Crystal, Symmetry, System, Functional, Remark, Result
Mg2Sn5S5Se2, "R3m, #160", -, PET-OMAD-S (machine-learned potential), -, shear modulus (VRH average) 28.29 GPa; E_Hill 73.27 GPa; elastic stiffness c11 89.08 GPa; elastic stiffness c12 34.21 GPa; elastic stiffness c13 50.08 GPa; elastic stiffness c33 92.78 GPa
Cu2InGaS4, "I-42m, #121", -, DFT (LDA), doubtful: the gap is so narrow that the bands may be crossed or inverted, calculated band-gap energy 0.14 eV
BaSrGeS4, "P21/m, #11", -0.8% uniaxial strain along [100], DFT-HSE06, -, a-axis lattice constant 6.758 Å; unit-cell edge length b 6.800 Å; c 8.581 Å; mass per unit volume 3.775 g/cm3; average nearest-neighbour interatomic distance 2.453 Å; minimum first-shell coordination distance d_min of S 2.193 Å
YMn2Sn2, "I4/mmm, #139", -, DFT-r2SCAN, not the ground state, "near-Fermi-level density of states (DOS, window half-width ≈ 0.2 eV) 0.379 states/eV per atom; degree of spin polarisation around EF -41.63 %; maximum spin magnetic moment on a single atom 3.961 Bohr magnetons"
SiGeS4, "P1, #1", -, DFT-PBEsol, -, enthalpy of formation -0.51 eV atom⁻¹
TiNi2, Fd-3m, -, EAM (force field), -, compression modulus 144 GPa
BaAg2GeSSe3, Cm, -, DFT (LDA), -, "near-Fermi-level density of states (DOS, window half-width ≈ 0.2 eV) 0.015 states/eV per atom"
CsCdCoH6, P312, at 12 GPa, DFT-PBEsol, doubtful, mh* (harmonic average over directions) 7.641 mₑ